Calculated properties

amorphous In-Ga-Zn oxide (In:Ga:Zn = 1:4:1), O atom (bonded to 1 In and 2 Ga; 2.95 Å from the defect) at an O vacancy (charge 0; the missing O was bonded to 3 Ga; nearest metals Ga at 1.2 Å, Ga at 1.7 Å, Ga at 3.0 Å, Zn at 3.1 Å and Ga at 3.5 Å) / HSE06 on r²SCAN geometries (remark: such values missed their lab check; a learned potential made the glass) / NQCC C_Q for ¹⁷O 2.84 MHz
amorphous gallium zinc oxide with an atomic Ga:Zn ratio of 1:5, O atom (bonded to 4 Zn; 2.99 Å from the defect) at an O vacancy holding one H (charge -1; as H on metal; the missing O was bonded to 4 Zn; nearest metals Zn at 1.9 Å, Zn at 2.0 Å, Zn at 2.1 Å, Zn at 2.2 Å and Zn at 3.4 Å) / r2SCAN (remark: such values missed their lab check; a learned potential made the glass; it may ionize in a larger cell; metals trap two of the electrons, and in HSE06 such forms are almost never as stable as charge +1) / NQCC C_Q for ¹⁷O 2.03 MHz / quadrupolar asymmetry parameter η_Q 0.53
reduced-density amorphous InGaZnO4 (ρ = 5.53 g cm⁻³), O atom (bonded to 1 In, 1 Ga and 1 Zn; to 2 In and 1 Zn without the defect; 3.59 Å from the defect) at an O vacancy holding one H (charge -1; as H on metal; the missing O was bonded to 3 In and 1 Zn; nearest metals Zn at 2.1 Å, In at 2.3 Å, In at 2.5 Å, In at 2.5 Å and In at 2.8 Å) / HSE06 on r²SCAN geometries (remark: such values missed their lab check; a learned potential made the glass; it may ionize in a larger cell; metals trap two of the electrons, and in HSE06 such forms are almost never as stable as charge +1) / NQCC C_Q for ¹⁷O 3.69 MHz
amorphous In-Ga-Zn oxide (In:Ga:Zn = 10:1:1), O atom (bonded to 4 In; 3.42 Å from the defect) at an O vacancy with one H 2.6 Å away (charge -1; as H on metal; the missing O was bonded to 3 In; the metals nearest to the vacant site are In at 1.9 Å, In at 2.2 Å, In at 2.3 Å, In at 2.9 Å and Zn at 3.2 Å) / LAK on r²SCAN geometries (remark: such values missed their lab check; a learned potential made the glass; it may ionize in a larger cell; metals trap two of the electrons, and in HSE06 such forms are almost never as stable as charge +1) / NQCC C_Q for ¹⁷O 2.51 MHz